Computed values

Calculations on the lanthanum magnesium nitride LaMg3N3 (P63/mmc) with r²SCAN yield a D_calc of 4.21 g cm⁻³ and a cohesive energy E_c of 4.37 eV atom⁻¹.

Calculations on YNiB2 (Pnma) with r²SCAN yield a D_calc of 6.01 g cm⁻³, an energy above the lowest-energy combination of other phases of 121 meV/atom, a cohesive energy E_c of 5.78 eV atom⁻¹ and a DOS at the Fermi level of 0.51 per eV per atom.

With r2SCAN+rVV10, we obtain for KNiBrCl2 (P4/mmm) a D_calc of 3.58 g cm⁻³, an energy above the lowest-energy combination of other phases of 50 meV/atom and a cohesive energy E_c of 3.41 eV atom⁻¹.

Calculations on Cs3PdSn3Bi intermetallic (P21/m) with GGA-PBE yield a D_calc of 5.00 g cm⁻³, an energy above the lowest-energy combination of other phases of 19 meV/atom and a cohesive energy E_c of 2.61 eV atom⁻¹.

Calculations on the thallium mercury fluoride TlHgF2 (I4/mmm) with r2SCAN+rVV10 yield a D_calc of 9.73 g cm⁻³, an energy above the lowest-energy combination of other phases of 13 meV/atom and a cohesive energy E_c of 2.84 eV atom⁻¹.

With GGA-PBE, we obtain for the lithium tantalum tungsten oxide LiTaWO6 (Ima2) a D_calc of 5.42 g cm⁻³, an energy above the lowest-energy combination of other phases of 62 meV/atom and a cohesive energy E_c of 6.51 eV atom⁻¹.

Calculations on (PHF2)(HPOF2) (P-1) with r2SCAN+rVV10 yield a D_calc of 2.11 g cm⁻³, an energy above the lowest-energy combination of other phases of 118 meV/atom and a cohesive energy E_c of 3.82 eV atom⁻¹.

With r²SCAN, we obtain for the sodium calcium gadolinium sulfide NaCa2GdS4 (I4/mmm) a D_calc of 3.53 g cm⁻³, an energy above the lowest-energy combination of other phases of 13 meV/atom and a cohesive energy E_c of 4.90 eV atom⁻¹.

With r2SCAN+U, we obtain for the magnesium titanium oxide MgTi2O4 (I41/a) a D_calc of 3.89 g cm⁻³ and an energy above the lowest-energy combination of other phases of -13 meV/atom. Experimentally, MgTi2O4 (spinel, Fd-3m) has a density of 4.05 g/cm³ (pycnometry).

Calculations on the praseodymium bromide PrBr3 (P63/m) with r2SCAN+rVV10 yield a D_calc of 5.22 g cm⁻³ and an energy above the lowest-energy combination of other phases of -248 meV/atom. When it is measured, the density is 5.26 g/cm³.

Calculations on RbHg2 intermetallic (P6/mmm) with r²SCAN yield a D_calc of 7.51 g cm⁻³, an energy above the lowest-energy combination of other phases of 20 meV/atom, a cohesive energy E_c of 0.83 eV atom⁻¹ and a DOS at the Fermi level of 0.59 per eV per atom. In the lab, RbHg2 (KHg2 type, Imma) shows a density of 8.06 g/cm³.

Calculations on B2 HfCo with r2SCAN+rVV10 yield a D_calc of 12.53 g cm⁻³, a cohesive energy E_c of 6.25 eV atom⁻¹ and a DOS at the Fermi level of 0.382 per eV per atom.

With r²SCAN, we obtain for the lithium zinc fluoride Li4ZnF6 (P-31m) a D_calc of 3.45 g cm⁻³ and a cohesive energy E_c of 4.15 eV atom⁻¹.

With r²SCAN, we obtain for the radium osmium oxide RaOs2O6 (R3) a D_calc of 8.48 g cm⁻³, an energy above the lowest-energy combination of other phases of 42 meV/atom and a cohesive energy E_c of 5.48 eV atom⁻¹.

With r2SCAN+rVV10, we obtain for the lithium samarium sulfide LiSmS2 (R-3m) a D_calc of 4.34 g cm⁻³ and an energy above the lowest-energy combination of other phases of -2 meV/atom.

Calculations on FeO(OH) (P212121) with r2SCAN+U yield a D_calc of 2.70 g cm⁻³ and an energy above the lowest-energy combination of other phases of 137 meV/atom. In experiments on FeO(OH) (goethite, Pnma), the density is 4.28 g/cm³ (specific gravity).

With r²SCAN, we obtain for the sodium thallium oxide NaTlO2 (R-3m) a D_calc of 8.02 g cm⁻³, an energy above the lowest-energy combination of other phases of -151 meV/atom and a cohesive energy E_c of 3.42 eV atom⁻¹.

Calculations on the calcium nickel silicide Ca2Ni3Si8 (Amm2) with r²SCAN yield a D_calc of 3.90 g cm⁻³, an energy above the lowest-energy combination of other phases of 68 meV/atom, a cohesive energy E_c of 4.68 eV atom⁻¹ and a DOS at the Fermi level of 0.35 per eV per atom.

Calculations on the barium copper vanadium sulfide BaCuVS4 (P4/nbm) with GGA-PBE yield a D_calc of 3.55 g cm⁻³ and a cohesive energy E_c of 4.45 eV atom⁻¹.

With r²SCAN, we obtain for BaAu2P4 (C222) a D_calc of 6.16 g cm⁻³ and a cohesive energy E_c of 3.73 eV atom⁻¹.

Calculations on H6Si5O7 (C2) with GGA-PBE yield a D_calc of 1.34 g cm⁻³, an energy above the lowest-energy combination of other phases of 26 meV/atom and a cohesive energy E_c of 4.84 eV atom⁻¹.

With r2SCAN+rVV10, we obtain for the sodium palladium fluoride Na2PdF4 (P4/mmm) a D_calc of 4.03 g cm⁻³, an energy above the lowest-energy combination of other phases of 74 meV/atom and a cohesive energy E_c of 3.74 eV atom⁻¹.

Calculations on SrCo2Ga9 (P6/mmm) with r²SCAN yield a D_calc of 6.75 g cm⁻³, an energy above the lowest-energy combination of other phases of 4 meV/atom, a cohesive energy E_c of 3.38 eV atom⁻¹ and a DOS at the Fermi level of 0.13 per eV per atom.

Calculations on TlHg3O2F3 (C2/c) with r2SCAN+rVV10 yield a D_calc of 10.04 g cm⁻³ and a cohesive energy E_c of 2.60 eV atom⁻¹.